First-principles data

compound	case	method	remark	nuclear quadrupole coupling constant for niobium-93 [MHz]
monoclinic hafnia	Nb dopant on a Hf site next to a Sc dopant on a Hf site (Nb_Hf–Sc_Hf), charge -1, spin 1/2, about C1 symmetry, nucleus: Nb with 7 O at 1.96 to 2.28 Å, part of the defect and with the most spin	DD-PBE0 on HSE06 geometries	not checked against measurements	124